HfTiO4 (space group P-1) by DFT (r2SCAN) -> clamped-ion permittivity ε_∞ computed with the r2SCAN functional 5.32